DFT results

r2SCAN shifted to the HSE06 gap gives monoclinic NaRbCN2 (P2/c) a direct-transition absorption onset at α = 1 × 10⁴ cm⁻¹ of 5.07 eV, a calculated absorption onset energy minus bandgap of 0.88 eV, a direct-transition absorption onset at α = 10 × 10⁴ cm⁻¹ of 5.55 eV, an α at 589 nm (direct transitions only) of 0.00 per μm and an ideal solar conversion efficiency of a 0.5 micron thick PV cell without phonon-assisted absorption of 0.0 %.
r2SCAN+rVV10 shifted to the HSE06 gap predicts that YSI (Pmmn) has a direct-transition absorption onset at α = 1 × 10⁴ cm⁻¹ of 3.78 eV, a calculated absorption onset energy minus bandgap of 0.26 eV, a direct-transition absorption onset at α = 10 × 10⁴ cm⁻¹ of 3.96 eV, an α at 589 nm (direct transitions only) of 0.00 per μm and an ideal solar conversion efficiency of a 0.5 micron thick PV cell without phonon-assisted absorption of 0.3 %.
r2SCAN+rVV10 shifted to the HSE06 gap predicts that tetragonal CaKCsBr4 (I4mm) has a direct-transition absorption onset at α = 1 × 10⁴ cm⁻¹ of 5.56 eV, a calculated absorption onset energy minus bandgap of 0.18 eV, a direct-transition absorption onset at α = 10 × 10⁴ cm⁻¹ of 6.29 eV, an α at 589 nm (direct transitions only) of 0.00 per μm and an ideal solar conversion efficiency of a 0.5 micron thick PV cell without phonon-assisted absorption of 0.0 %.
r2SCAN shifted to the HSE06 gap gives rhombohedral CoSmH6 (R-3m) (remark: 4f levels left out) a direct-transition absorption onset at α = 1 × 10⁴ cm⁻¹ of 3.57 eV, a calculated absorption onset energy minus bandgap of 0.97 eV, a direct-transition absorption onset at α = 10 × 10⁴ cm⁻¹ of 3.92 eV, an α at 589 nm (direct transitions only) of 0.00 per μm and an ideal solar conversion efficiency of a 0.5 micron thick PV cell without phonon-assisted absorption of 0.7 %.